Computed values

compound; system; method; remark; net Ni deposition per ALD cycle at 200 °C [atoms/nm²]; net Si deposition per ALD cycle at 200 °C [atoms/nm²]
thermal ALD of NiSi on Ni/Si-terminated NiSi(010) (axes b < a < c) from Ni(iPr-dad)2, then SiH2I2; doses: 10 Pa for 2 s then 100 Pa for 10 s, with 5 s purges, iPr-dad: 1,4-diisopropyl-1,4-diazabutadiene; a mean-field microkinetic model on rev-vdW-DF2 (worse than guessing on published processes); "this model missed its lab check; growth from the precursor alone may be false; the model has no sink for the precursor's carbon, so any that stays limits growth; some by-products' volatility is assumed; saturation is unsure, as dense layers rebuild the surface; no growth of NiSi, with solid C favoured; that may be false, as this functional puts deposition too far uphill"; 0.0066; 0.013